Simulation summary

O vacancy with added H near the amorphous HfO2/amorphous Al2O3 interface, 0.9 Å into the amorphous HfO2 from interface 1 / HISS (remark: one site in one model; a metastable level in HSE06; the glass itself may hold the carrier; includes a wider rearrangement of the stack; the same calculation in HSE06 missed its lab check) / (+1/0) charge transition level above the a-HfO2 VBM: 5.61 eV